First-principles data

With r²SCAN+rVV10, we obtain for LiScZr2Se6 (P-31m) a magnetic moment per atom of 0.0 Bohr magnetons per atom.
With r²SCAN+rVV10, we obtain for tetragonal Cu2Bi2O5Br (P4/mmm, tetragonal) a magnetic moment per atom of 0.0 Bohr magnetons per atom.
Calculations on PbBe2Ge2O7 (Pmn21) with DFT-r2SCAN yield a magnetic moment per atom of 0.0 Bohr magnetons per atom.
With r²SCAN+rVV10, we obtain for monoclinic NiLiO2 (P21/c, monoclinic) (remark: the magnetic order is undecided) a magnetic moment per atom of 0.2 Bohr magnetons per atom.
With DFT-PBE, we obtain for cubic PtLi (Fd-3m, cubic) a magnetic moment per atom of 0.0 Bohr magnetons per atom.
With DFT-PBE, we obtain for orthorhombic Ga4Pt4Y3 (Immm, orthorhombic) a magnetic moment per atom of 0.0 Bohr magnetons per atom.
With DFT-r2SCAN, we obtain for monoclinic Lu4La2O9 (C2/m, monoclinic) a magnetic moment per atom of 0.0 Bohr magnetons per atom.
With r²SCAN+rVV10, we obtain for monoclinic MnOF (P21/c, monoclinic) a magnetic moment per atom of 0.0 Bohr magnetons per atom.
Calculations on tetragonal Sn3CdNi3Nb2 (I-4m2, tetragonal) with DFT-r2SCAN yield a magnetic moment per atom of 0.0 Bohr magnetons per atom.
Calculations on monoclinic Ta2TiZnO8 (P2, monoclinic) with r²SCANh yield a magnetic moment per atom of 0.0 Bohr magnetons per atom.
With DFT-r2SCAN, we obtain for orthorhombic BeSiO3 (Aem2, orthorhombic) a magnetic moment per atom of 0.0 Bohr magnetons per atom.
Calculations on Na2LiAs (F-43m) with DFT-r2SCAN yield a magnetic moment per atom of 0.0 Bohr magnetons per atom.